Simulation summary

| compound | system | theory | remark | result |
|---|---|---|---|---|
| bare Rh(111) | O atom (in MoO2; bonded to Mo, and to Rh of the surface) of the adsorbed product of the step MoO2Cl* → MoO2* + Cl* (earlier: MoO2Cl2 dissociates at its bond to Cl), coverage 1.01 per nm² | RPBE ΔSCF on r2SCAN+rVV10 geometries | its lab check passed, but had no case like this; the product may have lower forms | EB(O 1s) (EF = 0, calibrated to one experimental line) 529.48 eV |
| α-cristobalite SiO2(101) surface with 4.9 single silanol groups per nm² | surface O atom (bonded to Si, and to Si of the adsorbate; 0.3 Å below the adsorbate-free surface's top heavy atom) beside the adsorbed product of the step O-Si(nPr)(OMe)2* + H → O-Si(OMe)2* + C3H8 (earlier: Si(nPr)(OMe)3 binds at O-H and loses OMe as MeOH), adsorbed at an areal density of 0.61/nm² | PBEsol ΔSCF on r2SCAN+rVV10 geometries | its lab check passed, but had no case like this; the product may have lower forms | O 1s BE (vs. E_vac of the adsorbate-free surface, one-point calibration to experiment) 538.14 eV; oxygen 1s core-electron binding energy shift (ΔCEBE) from the same level in the substrate 0.20 eV |
| hydroxylated monoclinic ZrO2(-111), with 4.5 bridging OH per nm² | surface O atom (bonded to Zr, and to Zr of the adsorbate; 0.3 Å above the adsorbate-free surface's top heavy atom) beside the adsorbed product of the step (O)2Zr(C5H5)(NMe2)* + H2O → (O)2Zr(C5H5)(OH)* + HNMe2 (earlier: ZrCp(NMe2)3 binds at O-H and loses NMe2 as HNMe2, then the grafted group loses NMe2 as HNMe2 to another O-H), coverage 0.75 per nm² | PBEsol ΔSCF on r2SCAN+rVV10 geometries | its lab check passed, but had no case like this; the product may have lower forms | O 1s BE (vs. E_vac of the adsorbate-free surface, one-point calibration to experiment) 534.19 eV; oxygen 1s core-electron binding energy shift (ΔCEBE) from the same level in the substrate -0.64 eV |
| unpassivated germanium (100) in the p(2×2) tilted-dimer structure | O atom (in O2; bonded to O, and to Ge of the surface; one of 2 alike) of reacted O3 (split into O (on Ge) and O2 (on Ge)), adsorbed at an areal density of 0.78/nm² | r2SCAN ΔSCF on r2SCAN+rVV10 geometries | other products may be lower; less sure, as electrons probably drifted into a level that the hole pulls down | O 1s BE (vs. E_vac of the adsorbate-free surface, one-point calibration to experiment) 536.10 eV |
| NH2/NH-terminated β-Si3N4(0001) with 6.0 NH2 nm⁻² and 6.0 NH nm⁻² | O atom (in C5MoO5; bonded to C; 2.7 Å above the adsorbate-free surface's top heavy atom; one of 4 alike) of the adsorbed product of the step Mo(CO)6 → Mo(CO)5* + CO, adsorbed at an areal density of 0.67/nm² | r2SCAN ΔSCF on r2SCAN+rVV10 geometries | its lab check passed, but had no case like this; the product may have lower forms | O 1s BE (vs. E_vac of the adsorbate-free surface, one-point calibration to experiment) 537.30 eV |
| (-111)-oriented monoclinic HfO2 after surface hydroxylation (2.3 × 10¹⁴ terminal and 2.3 × 10¹⁴ bridging OH groups/cm²) | O atom (in CH3O3S; bonded to S; accepting an H bond from O) of the adsorbed product of the step OH* + MeSO3H → O3SMe* + H2O, adsorbed at an areal density of 0.76/nm² | PBEsol ΔSCF on r2SCAN+rVV10 geometries | its lab check passed, but had no case like this; the product may have lower forms | O 1s BE (vs. E_vac of the adsorbate-free surface, one-point calibration to experiment) 537.31 eV; oxygen 1s core-electron binding energy shift (ΔCEBE) from the same level in the substrate 1.96 eV |
| pristine W(110) | O atom (bonded to C, and to W of the surface) of intact adsorbed tricarbonyl(2,3-dimethylbutadiene)ruthenium, adsorbed at an areal density of 0.88/nm² | r2SCAN ΔSCF on r2SCAN+rVV10 geometries | its lab check passed, but had no case like this; at best metastable, as a reacted form is lower | EB(O 1s) (EF = 0, calibrated to one experimental line) 530.74 eV |
| a-InGaZnO4 functionalized with OH at 6.9 groups/nm² | surface O atom (bonded to Zn and Ga, and to Zr of the adsorbate; 0.6 Å below the adsorbate-free surface's top heavy atom) beside reacted Zr(NMe2)4 (turned into C8H25N4Zr (with H from the slab, on Ga and O)), adsorbed at an areal density of 0.86/nm² | PBEsol ΔSCF on r2SCAN+rVV10 geometries | its lab check passed, but had no case like this; one small patch, and a learned potential made the glass; the surface is metastable, as it has a lower form; other products may be lower | O 1s BE (vs. E_vac of the adsorbate-free surface, one-point calibration to experiment) 534.64 eV; oxygen 1s core-electron binding energy shift (ΔCEBE) from the same level in the substrate -0.01 eV |
| Ru(0001), with a quarter layer of O in hcp hollows (2×2) | O atom (bonded to Mo, and to Ru of the surface) of intact adsorbed MoOCl4, coverage 0.99 per nm² | PBEsol ΔSCF on r2SCAN+rVV10 geometries | its lab check passed, but had no case like this; at best metastable, as a reacted form is lower | EB(O 1s) (EF = 0, calibrated to one experimental line) 530.54 eV |
| clean β-Ga2O3(010) slab | surface O atom (bonded to Ga, and to Hf of the adsorbate; 0.8 Å above the adsorbate-free surface's top heavy atom) beside the adsorbed product of the step HfCl4 → HfCl3* + Cl*, adsorbed at an areal density of 0.73/nm² | r2SCAN ΔSCF on r2SCAN+rVV10 geometries | its lab check passed, but had no case like this; the surface is metastable, as it has a lower form; the product may have lower forms | O 1s BE (vs. E_vac of the adsorbate-free surface, one-point calibration to experiment) 536.40 eV; oxygen 1s core-electron binding energy shift (ΔCEBE) from the same level in the substrate 0.06 eV; initial-state part of BE(O 1s) − BE(substrate O 1s) 0.10 eV; final-state component of the O 1s CLS (referenced to the substrate line) -0.04 eV |
| AlN(0001), with OH on three in four of the top Al atoms and H2O on the rest | surface O atom (bonded to H and Al, and to Hf of the adsorbate; donating an H bond to O; level with the adsorbate-free surface's top heavy atom; one of 3 alike) beside reacted HfCl4 (split into Cl3Hf (on O) and Cl (with no bond to the surface)), coverage 1.00 per nm² | PBEsol ΔSCF on r2SCAN+rVV10 geometries | its lab check passed, but had no case like this; the slab has an unscreened polarization field; the surface is metastable, as it has a lower form; the slab's own field lowers the top's lines by roughly 0.55 eV against the substrate's; other products may be lower | O 1s BE (vs. E_vac of the adsorbate-free surface, one-point calibration to experiment) 536.63 eV |
| Mo(110)-(2×1) with 0.5 ML of O in threefold hollow sites | O atom (bonded to H and C, and to 2 Mo of the surface) of intact adsorbed BuOH, adsorbed at an areal density of 0.89/nm² | RPBE ΔSCF on r2SCAN+rVV10 geometries | its lab check passed, but had no case like this | EB(O 1s) (EF = 0, calibrated to one experimental line) 533.59 eV |
| amorphous Al2O3 with 7.2 OH per nm² | surface O atom (bonded to H and Al, and to Al of the adsorbate; 0.1 Å below the adsorbate-free surface's top heavy atom) beside intact adsorbed AlMe3, coverage 0.90 per nm² | PBEsol ΔSCF on r2SCAN+rVV10 geometries | its lab check passed, but had no case like this; one small patch, and a learned potential made the glass; the surface is metastable, as it has a lower form; at best metastable, as a reacted form is lower; a bond of the surface opens | O 1s BE (vs. E_vac of the adsorbate-free surface, one-point calibration to experiment) 537.55 eV; oxygen 1s core-electron binding energy shift (ΔCEBE) from the same level in the substrate 1.51 eV |
| unpassivated silicon (100) in the p(2×2) tilted-dimer structure | O atom (bonded to C, and to Si of the surface) of intact adsorbed CF3COOH, adsorbed at an areal density of 0.85/nm² | r2SCAN ΔSCF on r2SCAN+rVV10 geometries | at best metastable, as a reacted form is lower | O 1s BE (vs. E_vac of the adsorbate-free surface, one-point calibration to experiment) 536.57 eV |
| bare NiAl(110) | O atom (in OH; bonded to H, and to Al and Ni of the surface; donating an H bond to O) of reacted acetic acid (split into C2H3O (on Al and Ni) and OH (on Al and Ni)), coverage 1.08 per nm² | r2SCAN ΔSCF on r2SCAN+rVV10 geometries | its lab check passed, but had no case like this; other products may be lower | EB(O 1s) (EF = 0, calibrated to one experimental line) 531.30 eV |
| fluorinated wurtzite ZnO(10-10), with 11.9 F per nm² | - | HSE06 ΔSCF on r2SCAN+rVV10 geometries | its lab check passed, but had no case like this; the surface is metastable, as it has a lower form | interior O 1s BE (depth ≈ 6 Å, vs. E_vac, one-point calibration to experiment) 537.24 eV |
| gaseous tricarbonyl(2,3-dimethylbutadiene)ruthenium (Ru(dmbd)(CO)3) | O atom (bonded to C; one of 3 alike), free gas-phase molecule | PBEsol ΔSCF on r2SCAN+rVV10 geometries | its lab check passed, but lacked some of these elements | O 1s BE (vs. E_vac, one-point calibration to experiment) 539.19 eV; O 1s core-level shift with respect to O bound to 2 H atoms in gaseous H2O -0.71 eV |
| sandwich of non-crystalline SiO2 between ruthenium (0001) slabs enriched in oxygen by 1.1 atoms per nm² | O atom (bonded to 2 Si at 1.62 to 1.67 Å with an angle of 127°; 2.6 Å from the defect's centre; 4.1 Å into the amorphous SiO2 from the electrode's outer plane) at an O vacancy (3.8 Å into the amorphous SiO2 from the electrode's outer plane) in a stack | PBEsol ΔSCF on r2SCAN geometries | atoms' shifts narrowly missed their lab check; one small model of the interface; the oxide's binding energies are probably too high | EB(O 1s) relative to EF, calibrated to one measured peak 532.27 eV |
| hydroxylated anatase TiO2(001), with 4.7 terminal OH per nm² | O atom (in C9H21O6Ti; bonded to C and O; accepting an H bond from O) of the adsorbed product of the step O-Ti(OiPr)3* + O3 → O-Ti(OiPr)2(OCMe2-OOOH)* (earlier: Ti(OiPr)4 binds at O-H and loses OiPr as iPrOH), coverage 0.78 per nm² | HSE06 ΔSCF on r2SCAN+rVV10 geometries | its lab check passed, but had no case like this; the real surface's full reconstruction is left out; the product may have lower forms | O 1s BE (vs. E_vac of the adsorbate-free surface, one-point calibration to experiment) 538.39 eV; oxygen 1s core-electron binding energy shift (ΔCEBE) from the same level in the substrate 2.63 eV |
| pristine (110) facet of rutile-type SnO2 | surface O atom (bonded to 3 Sn, and to Hf of the adsorbate; 1.3 Å below the adsorbate-free surface's top heavy atom) beside the adsorbed product of the step HfCl4 → HfCl3* + Cl*, adsorbed at an areal density of 0.78/nm² | PBEsol ΔSCF on r2SCAN+rVV10 geometries | its lab check passed, but had no case like this; the product may have lower forms | O 1s BE (vs. E_vac of the adsorbate-free surface, one-point calibration to experiment) 537.32 eV; oxygen 1s core-electron binding energy shift (ΔCEBE) from the same level in the substrate 0.49 eV |
| bare (110) face of RuAl | O atom (bonded to 2 H, and to Ru of the surface) of intact adsorbed H2O, adsorbed at an areal density of 1.00/nm² | RPBE ΔSCF on r2SCAN+rVV10 geometries | its lab check passed, but had no case like this | EB(O 1s) (EF = 0, calibrated to one experimental line) 533.46 eV |
| TiN(111), with a full layer of O in the places of the next N, and H on one O in three | O atom (bonded to 3 Ti of the surface) of reacted OH (split into O (on Ti) and H2O (with OH from the slab, with no bond to the surface)), coverage 1.08 per nm² | r2SCAN ΔSCF on r2SCAN+rVV10 geometries | its lab check passed, but had no case like this; an idealized termination; other products may be lower | EB(O 1s) (EF = 0, calibrated to one experimental line) 530.08 eV |